First-principles data

DFT-PBEsol run on Sb₂RuFeO₆ (Cm), -1.5% [100] uniaxial strain finished: net magnetic moment μ = 0.45 μB per atom
DFT-PBEsol run on Fe2CoB2 (Immm), at 15 GPa finished: net magnetic moment μ = 0.69 μB per atom
WC run on Mn₃PtPdNi₇ (Pmmm) finished: net magnetic moment μ = 1.20 μB per atom
DFT-r2SCAN run on V3Fe (Pm-3n), on the lattice of V3Rh finished: net magnetic moment μ = 0.12 μB per atom
DFT-r2SCAN run on Pd₅Ni₇ (Cmmm), keeping the Co₅Ni₇ lattice finished: net magnetic moment μ = 0.56 μB per atom
r2SCAN+rVV10 run on TaFeB (Cmcm), at 8 GPa finished: net magnetic moment μ = 0.70 μB per atom
DFT-HSE06 run on MgLa₂FeO₆ (C2/m), at a pressure of 2 GPa finished: net magnetic moment μ = 0.20 μB per atom
DFT-HSE06 run on UFeS₃ (Cmcm) finished: net magnetic moment μ = 0.40 μB per atom
revTPSS run on CoNiSi (P6₃/mmc), keeping the CoPdSi lattice finished: net magnetic moment μ = 0.00 μB per atom
r2SCAN+SOC run on ScCr₂Si₂ (I4/mmm) (remark: not the ground state; doubtful) finished: net magnetic moment μ = 0.29 μB per atom
DFT-HSE06 run on Rb3RhO4 (I4/mmm), on the lattice of Cs3RhO4 finished: net magnetic moment μ = 0.25 μB per atom
r2SCAN+rVV10 run on rock-salt nickel oxide (remark: doubtful) finished: net magnetic moment μ = 1.00 μB per atom
DFT-HSE06 run on nickel metaborate (C2/c), udud magnetic order finished: net magnetic moment μ = 0.00 μB per atom
PBEsol+SOC run on Cu₂CoAl₃ (P4/mmm) finished: net magnetic moment μ = 0.06 μB per atom
MS-PBEl run on Fe₂MnPd (Fm-3m), at a pressure of 15 GPa finished: net magnetic moment μ = 1.99 μB per atom
MS-B86bl run on Mo₄CoRh (F-43m) finished: net magnetic moment μ = 0.26 μB per atom